Computed values

* RuO2(a) → RuO(a) + O(a) on the Ru(0001) surface with a preadsorbed carbon density of 3.9 atoms/nm², slab cell with a surface area of 1.02 nm²: harmonic transition-state theory on rev-vdW-DF2 (remark: this method missed its lab check on clean surfaces' barriers; the layer rearranges into a higher form than its reference, and a lower one may exist; the search may have missed a lower arrangement of the layer) log10 of the backward rate constant in s⁻¹ (300 °C, per site at unit coverages) 9.1
* surface reaction SiH3Cl* → SiH3* + Cl* on the Si-terminated IrSi(011) surface (axes b < a < c): harmonic transition-state theory on RPBE//rev-vdW-DF2 (remark: no saddle, as the path falls straight to the products; further bonds break past the saddle) log10 of the backward rate constant in s⁻¹ (300 °C, per site at unit coverages) -0.7, log10 of the reaction probability per collision from the gas (300 °C) -5.8
* the reaction Ti(C2H5)(CH3)Cl2* + H* → Ti(CH3)Cl2* + C2H6* on Al-terminated γ-TiAl(110): harmonic transition-state theory on RPBE//rev-vdW-DF2 (remark: may include the slab's own magnetism; a much lower path may exist) log10 of the backward rate constant in s⁻¹ (300 °C, per site at unit coverages) -2.3
* reaction cyclo[CH2CH2CH2CH2CH2CH2]* → cyclo[CH2CH2CH2CH2CH2CH]* + H* on Si-terminated hexagonal MoSi2(10-11): harmonic transition-state theory on RPBE//rev-vdW-DF2 log10 of the backward rate constant in s⁻¹ (300 °C, per site at unit coverages) -1.5, log10 of the reaction probability per collision from the gas (300 °C) -20.3
* decomposition of surface-bound Al(CH3)I to surface-bound Al(CH3) and iodine adatom on Mo(321): harmonic transition-state theory on optB88-vdW//rev-vdW-DF2 (remark: the same calculation in rev-vdW-DF2 missed its lab check on barriers; no saddle, as the path falls straight to the products; a reactant or product has no intact minimum) log10 of the backward rate constant in s⁻¹ (300 °C, per site at unit coverages) 12.3
* SiBr3CH3* → SiBr3* + CH3* on Si-terminated TaSi2(10-12): harmonic transition-state theory on RPBE//rev-vdW-DF2 (remark: only an estimate, as no saddle converged; further bonds break past the saddle) log10 of the backward rate constant in s⁻¹ (300 °C, per site at unit coverages) -5.6, log10 of the reaction probability per collision from the gas (300 °C) -24.5
* H atom transfer from adsorbed CH2C to the Al-terminated θ-CuAl2(001) surface, leaving CHC*: harmonic transition-state theory on RPBE//rev-vdW-DF2 (remark: the surface itself rearranges) log10 of the backward rate constant in s⁻¹ (300 °C, per site at unit coverages) 7.9
* reaction Ti(C6H6)2* → Ti(cyclo[CCHCHCHCHCH])(C6H6)* + H* on Si-terminated C54-TiSi2(111) precovered with 15.4 Si per nm², slab cell with a surface area of 1.82 nm²: harmonic transition-state theory on r²SCAN+rVV10//rev-vdW-DF2 (remark: the same calculation in rev-vdW-DF2 missed its lab check on clean surfaces' barriers; the surface itself rearranges; the layer rearranges into a lower form than its reference; the barrier may be too high, as the path starts above the reactants' lowest state; the layer is metastable; the barrier may be too low, as DFT didn't follow the whole path) log10 of the backward rate constant in s⁻¹ (300 °C, per site at unit coverages) -4.7
* decomposition of surface-bound SiH3 to surface-bound SiH2 and hydrogen adatom on Rh(111): harmonic transition-state theory on r²SCAN+rVV10//rev-vdW-DF2 (remark: the same calculation in rev-vdW-DF2 missed its lab check on barriers; a bond is so stretched that an adsorbate may be little more than its pieces; no saddle, as the path falls straight to the products; the slab's lower magnetic state isn't used; a reactant or product has no intact minimum; further bonds break past the saddle) log10 of the backward rate constant in s⁻¹ (300 °C, per site at unit coverages) 6.4
* the reaction MoCp2(NH)* + H* → MoCp(NH)* + CpH* on Mo/N-terminated β-Mo2N(001): harmonic transition-state theory on optB88-vdW//rev-vdW-DF2 (remark: the same calculation in rev-vdW-DF2 missed its lab check on barriers; a lower path, on which other bonds change too, may exist) log10 of the backward rate constant in s⁻¹ (300 °C, per site at unit coverages) -6.5
* the reaction Br2* → 2 Br* on Si-terminated tetragonal WSi2(112): harmonic transition-state theory on r²SCAN+rVV10//rev-vdW-DF2 (remark: the same calculation in rev-vdW-DF2 missed its lab check on barriers; no saddle, as the path falls straight to the products; a reactant or product has no intact minimum) log10 of the backward rate constant in s⁻¹ (300 °C, per site at unit coverages) -3.6